Relaxed structures from a DFT study of these cases:
- the reaction AlCl3* + NMe3(g) → AlCl3(NMe3)* at a top Al atom (originally bonded to 3 O) on bare α-Al2O3(0001)
- the reaction AlCl3(NMe3)* + 3 H* (on O) → Al vacancy holding 3 H + AlCl3(NMe3)(g) at a top Al atom (originally bonded to 3 O) on bare α-Al2O3(0001)
- the reaction Al* + 3 HCl(g) + NMe3(g) → Al vacancy holding 3 H + AlCl3(NMe3)(g) at a top Al atom (originally bonded to 3 O) on bare α-Al2O3(0001)
- the etch reaction 1/2 Al2O3(s) + 3 HCl(g) + NMe3(g) → AlCl3(NMe3)(g) + 1.5 H2O(g) of bulk Al2O3 (R-3c)
- a top Al atom (originally bonded to 3 O) carrying 3 Cl (the surface has 3 H on its O atoms) on bare α-Al2O3(0001)
- a top Al atom (originally bonded to 3 O) carrying 3 Cl and 1 NMe3 (the surface has 3 H on its O atoms) on bare α-Al2O3(0001)

They can include metastable forms and reference structures, such as a clean host or a free molecule. Learned potentials proposed many of the starting structures, and made any amorphous part.

A slab (Al56C3Cl3H12NO84), relaxed in r2SCAN+rVV10 with the first 35 atoms held:
159
Lattice="12.5758 0 0 -6.2879 10.891 0 0 0 27.5" pbc="T T F"
Al 0.001 0 6
Al 8.085 1.556 6
Al 3.594 3.112 6
Al -0.897 4.668 6
Al 7.187 6.224 6
Al 2.696 7.78 6
Al -1.796 9.335 6
O 11.002 0.59 6.137
O 1.299 1.069 6.137
O 3.871 1.453 6.137
O 6.511 2.146 6.137
O 9.383 2.625 6.137
O -0.621 3.009 6.137
O 2.019 3.702 6.137
O 4.892 4.181 6.137
O 7.464 4.565 6.137
O -2.472 5.258 6.137
O 0.401 5.737 6.137
O 2.972 6.121 6.137
O 5.612 6.814 6.137
O -4.091 7.293 6.137
O -1.519 7.677 6.137
O 1.121 8.369 6.137
O 3.994 8.848 6.137
O 6.565 9.233 6.137
O -3.37 9.925 6.137
O -0.498 10.404 6.137
O 2.074 10.789 6.137
Al 5.391 1.038 7.002
Al 0.899 2.594 7.002
Al 8.984 4.149 7.002
Al 4.492 5.705 7.002
Al 0.001 7.261 7.002
Al -4.491 8.817 7.002
Al 3.594 10.373 7.002
Al 2.697 0.517 7.285
Al 10.777 2.076 7.282
Al 6.29 3.632 7.284
Al 1.801 5.188 7.284
Al -2.697 6.745 7.284
Al 5.391 8.295 7.282
Al 0.899 9.853 7.282
O 4.28 0.067 8.277
O 6.795 0.558 8.28
O 9.595 0.929 8.275
O -0.212 1.617 8.288
O 2.301 2.123 8.293
O 5.107 2.485 8.278
O 7.872 3.173 8.279
O 10.392 3.67 8.289
O 0.608 4.047 8.289
O 3.37 4.72 8.29
O 5.891 5.225 8.273
O 8.702 5.597 8.278
O -1.115 6.29 8.282
O 1.396 6.784 8.277
O 4.2 7.154 8.277
O 6.975 7.849 8.272
O -3.086 8.346 8.28
O -0.289 8.716 8.284
O 2.477 9.391 8.281
O 4.991 9.894 8.274
O -4.778 10.282 8.288
Al 8.088 1.557 9.165
Al 3.613 3.106 9.19
Al -0.903 4.683 9.176
Al 7.186 6.227 9.157
Al 2.694 7.768 9.175
Al -1.8 9.346 9.178
Al 6.28 10.878 9.178
Al 0.9 2.6 9.546
Al 5.396 1.037 9.579
Al 8.982 4.151 9.616
Al 4.491 5.705 9.607
Al 0 7.268 9.578
Al -4.487 8.82 9.607
Al 3.588 10.356 9.571
O 5.804 6.705 10.442
O 8.311 7.182 10.449
O 8.378 0.092 10.477
O 11.168 0.463 10.467
O 1.112 1.023 10.523
O 3.899 1.66 10.488
O 6.688 2.028 10.477
O 9.2 2.511 10.46
O -0.603 3.209 10.498
O 2.154 3.575 10.536
O 4.701 4.072 10.468
O 7.47 4.773 10.464
O -2.285 5.139 10.49
O 0.21 5.659 10.488
O 2.965 6.33 10.461
O -1.507 7.887 10.485
O 1.286 8.252 10.484
O 3.812 8.754 10.474
O 6.57 9.458 10.463
O -3.182 9.827 10.465
O -0.68 10.317 10.485
Al 10.756 2.048 11.411
Al 2.71 0.509 11.501
Al 6.309 3.653 11.463
Al 1.814 5.204 11.511
Al -2.705 6.775 11.452
Al 5.413 8.276 11.463
Al 0.896 9.843 11.477
Al 8.091 1.537 11.737
Al 7.193 6.201 11.718
Al 3.631 3.135 11.793
Al -0.919 4.701 11.753
Al 2.718 7.765 11.752
Al -1.821 9.336 11.768
Al 6.292 10.879 11.777
Al 0.924 2.594 12.409
O 6.978 0.439 12.619
O 9.615 1.137 12.616
O -0.423 1.558 12.595
O 2.502 2.007 12.621
O 5.158 2.702 12.634
O 7.686 3.051 12.621
O 10.456 3.589 12.616
O 0.593 4.254 12.619
O 3.239 4.671 12.641
O 6.069 5.121 12.601
O 8.724 5.852 12.626
O -1.313 6.208 12.642
O 1.585 6.677 12.639
O 4.237 7.347 12.583
O 6.814 7.725 12.589
O -2.956 8.244 12.622
O -0.288 8.923 12.624
O 2.298 9.29 12.619
O 5.178 9.77 12.633
O -4.764 10.456 12.615
O -2.191 10.857 12.642
Al 5.401 1.032 12.705
H 8.547 3.479 12.676
Al 0.005 7.266 12.707
Al 3.598 10.36 12.713
H 9.153 5.003 12.77
Al 4.53 5.73 13.025
Al -4.519 8.816 13.021
H -1.825 3.223 13.456
H 7.38 4.743 14.34
H -3.254 6.335 14.671
H 8.459 3.66 15.258
C 7.645 4.385 15.332
Cl 4.867 6.145 15.421
Cl -4.931 8.76 15.386
C -3.168 6.017 15.71
H 6.775 3.907 15.777
H -2.449 5.197 15.771
N 8.087 5.517 16.207
Al 6.734 6.954 16.206
H -2.835 6.842 16.338
H 8.995 4.155 17.53
C 8.285 4.983 17.584
H 7.337 4.627 17.981
H 8.673 5.764 18.233
Cl 6.306 7.47 18.204

A slab (Al56C3Cl3H12NO84), relaxed in r2SCAN+rVV10 with the first 35 atoms held:
159
Lattice="12.5758 0 0 -6.2879 10.891 0 0 0 27.5" pbc="T T F"
Al 0.001 0 6
Al 8.085 1.556 6
Al 3.594 3.112 6
Al -0.897 4.668 6
Al 7.187 6.224 6
Al 2.696 7.78 6
Al -1.796 9.335 6
O 11.002 0.59 6.137
O 1.299 1.069 6.137
O 3.871 1.453 6.137
O 6.511 2.146 6.137
O 9.383 2.625 6.137
O -0.621 3.009 6.137
O 2.019 3.702 6.137
O 4.892 4.181 6.137
O 7.464 4.565 6.137
O -2.472 5.258 6.137
O 0.401 5.737 6.137
O 2.972 6.121 6.137
O 5.612 6.814 6.137
O -4.091 7.293 6.137
O -1.519 7.677 6.137
O 1.121 8.369 6.137
O 3.994 8.848 6.137
O 6.565 9.233 6.137
O -3.37 9.925 6.137
O -0.498 10.404 6.137
O 2.074 10.789 6.137
Al 5.391 1.038 7.002
Al 0.899 2.594 7.002
Al 8.984 4.149 7.002
Al 4.492 5.705 7.002
Al 0.001 7.261 7.002
Al -4.491 8.817 7.002
Al 3.594 10.373 7.002
Al 2.693 0.519 7.282
Al 10.779 2.077 7.285
Al 6.292 3.636 7.285
Al 1.798 5.189 7.284
Al -2.697 6.74 7.286
Al 5.389 8.296 7.285
Al 0.901 9.85 7.283
O 4.279 0.058 8.285
O 6.795 0.562 8.282
O 9.6 0.927 8.274
O -0.206 1.616 8.283
O 2.313 2.115 8.294
O 5.098 2.483 8.275
O 7.861 3.164 8.294
O 10.385 3.669 8.282
O 0.612 4.045 8.284
O 3.37 4.732 8.277
O 5.889 5.228 8.271
O 8.695 5.599 8.283
O -1.113 6.293 8.281
O 1.394 6.792 8.277
O 4.201 7.16 8.278
O 6.975 7.845 8.278
O -3.09 8.34 8.281
O -0.293 8.729 8.295
O 2.48 9.395 8.278
O 5 9.893 8.282
O -4.775 10.272 8.285
Al 8.105 1.543 9.185
Al 3.602 3.133 9.182
Al -0.902 4.674 9.174
Al 7.178 6.219 9.172
Al 2.693 7.777 9.178
Al -1.813 9.329 9.193
Al -6.283 10.887 9.18
Al 5.396 1.041 9.508
Al 0.901 2.595 9.571
Al 8.973 4.149 9.628
Al 4.486 5.717 9.611
Al 0.006 7.269 9.587
Al -4.495 8.806 9.582
Al 3.598 10.36 9.58
O 4.695 4.079 10.445
O 8.393 0.102 10.475
O 11.183 0.47 10.471
O 1.121 0.989 10.496
O 3.937 1.628 10.52
O 6.634 2.007 10.517
O 9.19 2.506 10.459
O -0.608 3.211 10.478
O 2.187 3.576 10.495
O 7.452 4.789 10.467
O -2.282 5.142 10.469
O 0.212 5.653 10.486
O 2.958 6.338 10.455
O 5.797 6.714 10.454
O 8.306 7.194 10.48
O -1.504 7.898 10.486
O 1.29 8.267 10.486
O 3.811 8.754 10.478
O 6.586 9.438 10.49
O -3.204 9.798 10.485
O -0.68 10.375 10.528
Al 10.768 2.062 11.429
Al 2.698 0.512 11.511
Al 6.278 3.681 11.489
Al 1.807 5.201 11.488
Al -2.698 6.722 11.45
Al 5.382 8.271 11.482
Al 0.93 9.86 11.507
Al 8.122 1.587 11.787
Al 3.615 3.156 11.778
Al -0.931 4.684 11.758
Al 7.152 6.198 11.754
Al 2.708 7.763 11.759
Al -1.808 9.321 11.801
Al 6.282 10.889 11.766
Al 5.4 1.034 12.196
O 6.976 0.469 12.594
O 9.631 1.137 12.637
O -0.406 1.538 12.616
O 2.492 2.021 12.624
Al 0.91 2.601 12.625
O 5.137 2.691 12.589
O 7.693 3.129 12.588
O 10.503 3.545 12.568
O 0.598 4.262 12.622
O 3.21 4.67 12.616
O 6.018 5.133 12.622
O 8.705 5.751 12.564
O -1.315 6.199 12.636
O 1.577 6.673 12.635
O 4.219 7.341 12.6
O 6.787 7.729 12.631
O -2.934 8.201 12.641
O -0.271 8.915 12.629
O 2.308 9.29 12.636
O 5.174 9.774 12.625
O -4.774 10.482 12.637
O -2.185 10.869 12.602
H 8.41 3.779 12.659
Al -4.506 8.818 12.713
Al 0 7.256 12.753
Al 3.6 10.363 12.76
Al 4.481 5.724 13.089
H 10.62 3.268 13.478
H 8.851 5.911 13.498
H 6.637 2.715 14.452
H 4.199 2.905 14.699
H 6.368 1.126 15.204
C 6.614 2.173 15.395
Cl 4.374 5.81 15.41
H 4.075 1.42 15.646
C 4.233 2.499 15.707
H 7.589 2.242 15.874
Cl 7.854 5.189 15.938
N 5.579 2.756 16.305
H 3.464 2.952 16.332
Al 5.902 4.69 16.548
H 5.559 0.972 17.425
C 5.656 2.044 17.61
H 6.616 2.247 18.082
H 4.859 2.384 18.265
Cl 5.441 5.156 18.552

A slab (Al56C3Cl3H12NO84), relaxed in r2SCAN+rVV10 with the first 35 atoms held:
159
Lattice="12.5758 0 0 -6.2879 10.891 0 0 0 27.5" pbc="T T F"
Al 0.001 0 6
Al 8.085 1.556 6
Al 3.594 3.112 6
Al -0.897 4.668 6
Al 7.187 6.224 6
Al 2.696 7.78 6
Al -1.796 9.335 6
O 11.002 0.59 6.137
O 1.299 1.069 6.137
O 3.871 1.453 6.137
O 6.511 2.146 6.137
O 9.383 2.625 6.137
O -0.621 3.009 6.137
O 2.019 3.702 6.137
O 4.892 4.181 6.137
O 7.464 4.565 6.137
O -2.472 5.258 6.137
O 0.401 5.737 6.137
O 2.972 6.121 6.137
O 5.612 6.814 6.137
O -4.091 7.293 6.137
O -1.519 7.677 6.137
O 1.121 8.369 6.137
O 3.994 8.848 6.137
O 6.565 9.233 6.137
O -3.37 9.925 6.137
O -0.498 10.404 6.137
O 2.074 10.789 6.137
Al 5.391 1.038 7.002
Al 0.899 2.594 7.002
Al 8.984 4.149 7.002
Al 4.492 5.705 7.002
Al 0.001 7.261 7.002
Al -4.491 8.817 7.002
Al 3.594 10.373 7.002
Al 2.693 0.519 7.282
Al 10.779 2.077 7.285
Al 6.293 3.636 7.285
Al 1.799 5.189 7.284
Al -2.697 6.74 7.286
Al 5.389 8.296 7.285
Al 0.901 9.85 7.283
O 4.279 0.057 8.285
O 6.794 0.562 8.282
O 9.6 0.927 8.275
O -0.207 1.617 8.282
O 2.313 2.116 8.293
O 5.098 2.483 8.274
O 7.861 3.165 8.295
O 10.385 3.67 8.282
O 0.613 4.046 8.283
O 3.37 4.732 8.276
O 5.89 5.228 8.272
O 8.695 5.599 8.284
O -1.113 6.293 8.281
O 1.394 6.792 8.277
O 4.202 7.159 8.278
O 6.975 7.845 8.278
O -3.09 8.34 8.281
O -0.292 8.729 8.295
O 2.48 9.395 8.278
O 5.001 9.893 8.282
O -4.775 10.272 8.285
Al 8.104 1.543 9.187
Al 3.602 3.133 9.181
Al -0.902 4.674 9.174
Al 7.178 6.22 9.173
Al 2.693 7.777 9.178
Al -1.812 9.329 9.192
Al -6.283 10.888 9.179
Al 5.396 1.042 9.509
Al 0.902 2.596 9.571
Al 8.972 4.148 9.627
Al 4.486 5.716 9.611
Al 0.008 7.269 9.588
Al -4.496 8.807 9.579
Al 3.598 10.36 9.581
O 4.696 4.08 10.445
O 8.392 0.101 10.475
O 11.184 0.47 10.469
O 1.12 0.989 10.494
O 3.933 1.629 10.513
O 6.637 2.006 10.516
O 9.191 2.506 10.46
O -0.609 3.212 10.477
O 2.187 3.578 10.494
O 7.454 4.79 10.473
O -2.283 5.142 10.469
O 0.212 5.652 10.485
O 2.958 6.337 10.456
O 5.798 6.713 10.455
O 8.306 7.196 10.48
O -1.505 7.899 10.484
O 1.292 8.268 10.485
O 3.812 8.752 10.476
O 6.587 9.436 10.492
O -3.205 9.797 10.485
O -0.68 10.375 10.53
Al 10.768 2.062 11.427
Al -2.696 6.724 11.442
Al 2.697 0.514 11.507
Al 6.28 3.678 11.491
Al 1.807 5.201 11.489
Al 5.382 8.27 11.482
Al 0.931 9.859 11.508
Al 12.569 -0.001 11.765
Al 8.122 1.586 11.791
Al 3.616 3.155 11.775
Al -0.931 4.684 11.758
Al 7.151 6.198 11.757
Al 2.709 7.762 11.758
Al -1.806 9.321 11.801
Al 5.404 1.032 12.203
O 6.978 0.467 12.599
O 9.634 1.135 12.635
O -0.407 1.539 12.614
O 2.491 2.021 12.62
Al 0.91 2.601 12.626
O 5.137 2.689 12.58
O 7.696 3.128 12.594
O 10.503 3.546 12.571
H 8.421 3.77 12.648
O 0.598 4.262 12.622
O 3.211 4.666 12.622
O 6.017 5.133 12.631
O 8.708 5.753 12.57
O -1.315 6.2 12.636
O 1.577 6.672 12.633
O 4.22 7.339 12.599
O 6.788 7.729 12.632
O -2.935 8.201 12.638
O -0.271 8.914 12.628
O 2.309 9.289 12.636
O 5.173 9.774 12.625
O -4.775 10.486 12.634
O -2.186 10.869 12.601
Al -4.506 8.823 12.695
Al 0.002 7.255 12.761
Al 3.6 10.362 12.772
Al 4.477 5.724 13.099
H 10.634 3.258 13.475
H 8.888 5.962 13.488
H 6.286 3.521 14.534
H 3.867 3.006 14.727
H 6.607 1.83 14.907
H 4.261 1.336 15.133
C 6.467 2.821 15.345
Cl 4.349 5.941 15.422
C 4.084 2.33 15.55
H 7.356 3.109 15.904
H 3.248 2.299 16.248
N 5.301 2.793 16.279
H 5.784 0.855 16.956
Al 5.017 4.568 17.026
C 5.593 1.841 17.384
Cl 6.861 5.245 17.778
H 6.473 2.181 17.928
H 4.74 1.794 18.058
Cl 3.421 4.415 18.387

A slab (Al56C3Cl3H12NO84), relaxed in r2SCAN+rVV10 with the first 35 atoms held:
159
Lattice="12.5758 0 0 -6.2879 10.891 0 0 0 27.5" pbc="T T F"
Al 0.001 0 6
Al 8.085 1.556 6
Al 3.594 3.112 6
Al -0.897 4.668 6
Al 7.187 6.224 6
Al 2.696 7.78 6
Al -1.796 9.335 6
O 11.002 0.59 6.137
O 1.299 1.069 6.137
O 3.871 1.453 6.137
O 6.511 2.146 6.137
O 9.383 2.625 6.137
O -0.621 3.009 6.137
O 2.019 3.702 6.137
O 4.892 4.181 6.137
O 7.464 4.565 6.137
O -2.472 5.258 6.137
O 0.401 5.737 6.137
O 2.972 6.121 6.137
O 5.612 6.814 6.137
O -4.091 7.293 6.137
O -1.519 7.677 6.137
O 1.121 8.369 6.137
O 3.994 8.848 6.137
O 6.565 9.233 6.137
O -3.37 9.925 6.137
O -0.498 10.404 6.137
O 2.074 10.789 6.137
Al 5.391 1.038 7.002
Al 0.899 2.594 7.002
Al 8.984 4.149 7.002
Al 4.492 5.705 7.002
Al 0.001 7.261 7.002
Al -4.491 8.817 7.002
Al 3.594 10.373 7.002
Al 2.691 0.519 7.281
Al 10.78 2.077 7.287
Al 6.293 3.636 7.283
Al 1.797 5.189 7.284
Al -2.696 6.738 7.286
Al 5.389 8.296 7.286
Al 0.902 9.849 7.282
O 4.279 0.057 8.286
O 6.794 0.564 8.281
O 9.602 0.927 8.275
O -0.207 1.616 8.282
O 2.315 2.113 8.293
O 5.095 2.484 8.275
O 7.859 3.162 8.294
O 10.383 3.667 8.284
O 0.613 4.045 8.283
O 3.371 4.735 8.273
O 5.889 5.227 8.271
O 8.693 5.599 8.28
O -1.11 6.295 8.278
O 1.396 6.794 8.276
O 4.203 7.16 8.279
O 6.975 7.843 8.278
O -3.09 8.34 8.281
O -0.291 8.732 8.296
O 2.481 9.395 8.28
O 5.002 9.893 8.286
O -4.776 10.27 8.284
Al 0.005 0 9.182
Al 8.11 1.542 9.183
Al 3.595 3.14 9.176
Al -0.9 4.673 9.178
Al 7.179 6.218 9.173
Al 2.695 7.777 9.18
Al -1.814 9.327 9.194
Al 5.394 1.042 9.494
Al 0.898 2.594 9.582
Al 8.978 4.147 9.63
Al 4.488 5.719 9.608
Al 0.009 7.268 9.586
Al -4.497 8.806 9.576
Al 3.602 10.36 9.588
O 4.698 4.078 10.442
O 8.385 0.097 10.471
O 11.181 0.47 10.478
O 1.121 0.978 10.486
O 3.944 1.623 10.531
O 6.626 2.006 10.52
O 9.173 2.504 10.472
O -0.606 3.212 10.481
O 2.201 3.578 10.481
O 7.456 4.786 10.465
O -2.282 5.158 10.452
O 0.217 5.654 10.482
O 2.961 6.336 10.457
O 5.8 6.705 10.459
O 8.308 7.197 10.48
O -1.5 7.908 10.481
O 1.291 8.266 10.49
O 3.814 8.748 10.484
O 6.591 9.427 10.499
O -3.209 9.796 10.488
O -0.682 10.387 10.536
Al -2.686 6.731 11.436
Al 2.685 0.513 11.515
Al 10.761 2.076 11.478
Al 6.273 3.678 11.464
Al 1.806 5.196 11.484
Al 5.388 8.258 11.489
Al 0.932 9.852 11.514
Al 12.564 -0.001 11.764
Al 8.118 1.559 11.784
Al 3.606 3.152 11.772
Al -0.934 4.679 11.762
Al 7.173 6.179 11.761
Al 2.716 7.756 11.763
Al -1.808 9.327 11.809
Al 5.394 1.033 12.133
O 7.724 3.134 12.55
O 6.96 0.462 12.593
O 9.617 1.119 12.639
O -0.41 1.528 12.618
O 2.469 2.028 12.62
O 5.134 2.687 12.591
O -2.038 3.546 12.597
O 0.604 4.265 12.615
O 3.212 4.663 12.617
O 6.034 5.112 12.627
O 8.736 5.758 12.568
O -1.31 6.208 12.621
O 1.584 6.668 12.636
O 4.225 7.327 12.615
O 6.793 7.711 12.635
O -2.932 8.206 12.637
O -0.271 8.913 12.631
O 2.313 9.284 12.641
O 5.179 9.762 12.63
O -4.779 10.483 12.639
O -2.189 10.879 12.602
Al 0.884 2.605 12.698
H 9.624 3.857 12.68
Al 0.008 7.254 12.746
Al -4.51 8.817 12.659
Al 3.608 10.354 12.779
Al 4.493 5.705 13.085
H 7.55 3.281 13.482
H 8.899 5.975 13.487
H 6.15 1.983 14.565
H 3.885 2.83 14.557
H 5.508 0.563 15.403
Cl 4.431 5.688 15.432
H 3.352 1.415 15.465
C 5.966 1.545 15.541
C 3.723 2.439 15.557
Cl 7.714 4.305 15.7
H 6.9 1.452 16.089
H 3.004 3.055 16.097
N 5.02 2.421 16.3
Al 5.755 4.259 16.478
H 4.421 0.783 17.48
C 4.789 1.8 17.633
H 5.72 1.774 18.195
H 4.056 2.38 18.188
Cl 5.594 4.815 18.503

A slab (Al56C3Cl3H12NO84), relaxed in r2SCAN+rVV10 with the first 35 atoms held:
159
Lattice="12.5758 0 0 -6.2879 10.891 0 0 0 27.5" pbc="T T F"
Al 0.001 0 6
Al 8.085 1.556 6
Al 3.594 3.112 6
Al -0.897 4.668 6
Al 7.187 6.224 6
Al 2.696 7.78 6
Al -1.796 9.335 6
O 11.002 0.59 6.137
O 1.299 1.069 6.137
O 3.871 1.453 6.137
O 6.511 2.146 6.137
O 9.383 2.625 6.137
O -0.621 3.009 6.137
O 2.019 3.702 6.137
O 4.892 4.181 6.137
O 7.464 4.565 6.137
O -2.472 5.258 6.137
O 0.401 5.737 6.137
O 2.972 6.121 6.137
O 5.612 6.814 6.137
O -4.091 7.293 6.137
O -1.519 7.677 6.137
O 1.121 8.369 6.137
O 3.994 8.848 6.137
O 6.565 9.233 6.137
O -3.37 9.925 6.137
O -0.498 10.404 6.137
O 2.074 10.789 6.137
Al 5.391 1.038 7.002
Al 0.899 2.594 7.002
Al 8.984 4.149 7.002
Al 4.492 5.705 7.002
Al 0.001 7.261 7.002
Al -4.491 8.817 7.002
Al 3.594 10.373 7.002
Al 2.697 0.524 7.286
Al 10.782 2.073 7.276
Al 6.287 3.628 7.287
Al 1.798 5.186 7.286
Al -2.696 6.742 7.281
Al 5.393 8.299 7.283
Al 0.899 9.856 7.279
O 4.262 0.067 8.275
O 6.787 0.564 8.267
O 9.596 0.931 8.267
O -0.216 1.622 8.279
O 2.295 2.119 8.274
O 5.093 2.509 8.295
O 7.871 3.185 8.271
O 10.382 3.679 8.262
O 0.611 4.046 8.268
O 3.386 4.736 8.286
O 5.892 5.233 8.287
O 8.706 5.607 8.296
O -1.114 6.292 8.273
O 1.417 6.794 8.299
O 4.207 7.16 8.294
O 6.968 7.826 8.3
O -3.094 8.337 8.284
O -0.28 8.711 8.283
O 2.49 9.39 8.279
O 5.004 9.874 8.278
O -4.777 10.251 8.278
Al 8.078 1.562 9.143
Al -0.898 4.668 9.107
Al 3.562 3.114 9.211
Al 7.192 6.206 9.2
Al 2.712 7.786 9.201
Al -1.806 9.341 9.166
Al -6.266 10.883 9.17
Al 4.493 5.702 9.535
Al 5.371 1.08 9.607
Al 0.915 2.585 9.626
Al 8.977 4.158 9.618
Al 0.017 7.281 9.598
Al -4.496 8.807 9.581
Al 3.596 10.347 9.579
O 8.383 0.097 10.437
O 11.214 0.428 10.391
O 1.113 0.947 10.447
O 6.718 2.057 10.443
O 9.239 2.536 10.434
O -0.674 3.248 10.449
O 0.252 5.649 10.421
O -0.716 10.31 10.407
O 3.864 1.691 10.469
O 2.194 3.608 10.451
O 7.48 4.792 10.481
O -2.275 5.118 10.51
O 3.026 6.313 10.534
O 5.734 6.679 10.538
O 8.303 7.192 10.508
O -1.505 7.882 10.464
O 1.341 8.306 10.492
O 3.779 8.776 10.538
O 6.596 9.411 10.525
O -3.222 9.791 10.518
O 4.709 4.146 10.554
Al 10.826 1.95 11.235
Al 0.823 9.925 11.301
Al 2.702 0.567 11.527
Al 6.292 3.599 11.53
Al 1.793 5.143 11.526
Al -2.668 6.723 11.45
Al 5.377 8.343 11.544
Al -0.788 4.761 11.618
Al 8.126 1.593 11.711
Al 0.026 0.072 11.786
Al 7.192 6.177 11.8
Al 2.679 7.818 11.819
Al -1.781 9.343 11.761
Al 3.576 3.062 11.85
Al 4.493 5.69 12.267
O 7.011 0.432 12.503
O 9.681 1.226 12.481
O -0.434 1.659 12.506
O -0.192 8.914 12.534
O 2.384 2.018 12.609
O 5.137 2.587 12.638
O 7.694 3.068 12.622
O 0.551 4.211 12.588
O 3.185 4.64 12.625
O 6.056 5.091 12.624
O 8.751 5.708 12.612
O -1.305 6.143 12.604
O 1.513 6.706 12.601
O 4.211 7.356 12.62
O 6.812 7.739 12.641
O -2.891 8.196 12.629
Al -4.472 8.838 12.572
O 5.15 9.862 12.642
O -4.765 10.5 12.648
O -2.14 10.875 12.601
H 8.303 3.792 12.813
Al -0.063 7.247 13.028
O 2.384 9.308 13.033
Al 5.473 0.959 13.124
Al 3.685 10.574 13.159
Al 0.863 2.61 13.277
H 8.921 5.997 13.512
H 2.713 6.379 14.571
H 4.544 8.134 14.604
Al 1.547 9.37 14.631
O 0.779 2.649 14.996
Cl 6.095 0.08 15.227
Cl -0.118 7.809 15.206
Cl 9.287 0.21 15.258
H 1.339 2.06 15.499
C 2.637 6.617 15.629
C 4.284 8.324 15.646
N 2.818 8.093 15.842
H 4.557 9.329 15.942
H 1.673 6.29 15.998
H 3.419 6.094 16.182
H 4.827 7.616 16.277
C 2.499 8.387 17.262
H 1.449 8.174 17.457
H 2.712 9.433 17.478
H 3.113 7.756 17.911

A slab (Al56C3Cl3H12NO84), relaxed in r2SCAN+rVV10 with the first 35 atoms held:
159
Lattice="12.5758 0 0 -6.2879 10.891 0 0 0 27.5" pbc="T T F"
Al 0.001 0 6
Al 8.085 1.556 6
Al 3.594 3.112 6
Al -0.897 4.668 6
Al 7.187 6.224 6
Al 2.696 7.78 6
Al -1.796 9.335 6
O 11.002 0.59 6.137
O 1.299 1.069 6.137
O 3.871 1.453 6.137
O 6.511 2.146 6.137
O 9.383 2.625 6.137
O -0.621 3.009 6.137
O 2.019 3.702 6.137
O 4.892 4.181 6.137
O 7.464 4.565 6.137
O -2.472 5.258 6.137
O 0.401 5.737 6.137
O 2.972 6.121 6.137
O 5.612 6.814 6.137
O -4.091 7.293 6.137
O -1.519 7.677 6.137
O 1.121 8.369 6.137
O 3.994 8.848 6.137
O 6.565 9.233 6.137
O -3.37 9.925 6.137
O -0.498 10.404 6.137
O 2.074 10.789 6.137
Al 5.391 1.038 7.002
Al 0.899 2.594 7.002
Al 8.984 4.149 7.002
Al 4.492 5.705 7.002
Al 0.001 7.261 7.002
Al -4.491 8.817 7.002
Al 3.594 10.373 7.002
Al 2.696 0.519 7.283
Al 10.776 2.075 7.285
Al 6.291 3.631 7.287
Al 1.8 5.183 7.282
Al -2.701 6.742 7.283
Al 5.394 8.296 7.286
Al 0.901 9.86 7.282
O 4.278 0.072 8.267
O 6.797 0.56 8.279
O 9.588 0.924 8.281
O -0.218 1.617 8.285
O 2.293 2.125 8.28
O 5.104 2.495 8.281
O 7.871 3.176 8.276
O 10.385 3.663 8.279
O 0.605 4.058 8.294
O 3.373 4.73 8.285
O 5.89 5.234 8.282
O 8.703 5.599 8.277
O -1.105 6.281 8.277
O 1.407 6.79 8.284
O 4.207 7.159 8.285
O 6.975 7.84 8.281
O -3.074 8.337 8.284
O -0.288 8.71 8.273
O 2.468 9.383 8.302
O 4.985 9.892 8.28
O -4.777 10.271 8.28
Al 8.083 1.564 9.176
Al 3.593 3.109 9.179
Al -0.924 4.66 9.184
Al 7.199 6.222 9.183
Al 2.714 7.764 9.2
Al -1.794 9.364 9.165
Al 6.286 10.88 9.174
Al -0.001 7.262 9.494
Al 5.397 1.049 9.604
Al 0.896 2.599 9.57
Al 8.974 4.147 9.627
Al 4.505 5.708 9.586
Al -4.486 8.806 9.61
Al 3.579 10.366 9.579
O -3.17 9.81 10.443
O -0.68 10.31 10.449
O 8.371 0.096 10.505
O 11.156 0.469 10.482
O 1.109 0.994 10.486
O 3.873 1.67 10.46
O 6.704 2.048 10.462
O 9.188 2.513 10.469
O -0.608 3.225 10.483
O 2.175 3.586 10.503
O 4.703 4.087 10.479
O 7.456 4.782 10.46
O -2.279 5.127 10.467
O 0.227 5.714 10.524
O 3.002 6.33 10.484
O 5.787 6.705 10.498
O 8.311 7.176 10.464
O -1.449 7.848 10.509
O 1.227 8.22 10.541
O 3.789 8.758 10.503
O 6.563 9.448 10.456
Al 10.75 2.071 11.439
Al 6.292 3.642 11.431
Al 2.71 0.502 11.466
Al 1.819 5.184 11.52
Al -2.708 6.717 11.495
Al 5.433 8.294 11.5
Al 0.871 9.902 11.51
Al -1.809 9.346 11.742
Al 8.083 1.589 11.771
Al 3.624 3.087 11.768
Al -0.93 4.681 11.787
Al 7.212 6.208 11.777
Al 2.716 7.781 11.808
Al -6.277 10.88 11.757
Al 0.022 7.268 12.133
O 6.938 0.494 12.648
O 9.6 1.156 12.638
O -0.414 1.532 12.608
O 2.497 1.984 12.625
Al 0.918 2.579 12.604
O 5.148 2.671 12.62
O 7.711 3.153 12.582
O 10.498 3.56 12.589
O 0.606 4.24 12.623
O 3.213 4.618 12.636
O 6.072 5.103 12.63
O 8.728 5.794 12.633
O -1.278 6.224 12.581
O 1.572 6.672 12.606
O 6.842 7.758 12.636
O -2.935 8.231 12.586
O -0.284 8.915 12.586
O 2.288 9.32 12.641
O 5.178 9.781 12.627
O -4.757 10.456 12.579
O -2.194 10.852 12.602
H 8.907 4.843 12.7
Al 4.502 5.702 12.749
O 4.24 7.366 12.651
Al 3.599 10.383 12.67
Al 5.354 1.024 13.028
Al -4.465 8.838 13.032
H 7.386 3.207 13.481
H 10.608 3.258 13.491
H -1.665 7.751 14.356
H 0.313 9.3 14.576
H -0.556 6.668 15.222
C -1.362 7.396 15.338
Cl 5.003 0.915 15.395
Cl -4.097 9.249 15.416
H 1.143 8.163 15.646
C 0.442 9 15.616
H -2.216 6.93 15.827
N -0.867 8.533 16.18
H 0.82 9.824 16.22
Al -2.195 9.982 16.206
H 0.079 7.177 17.48
C -0.618 8.014 17.554
H -1.553 7.675 17.997
H -0.192 8.798 18.176
Cl -2.606 10.493 18.208
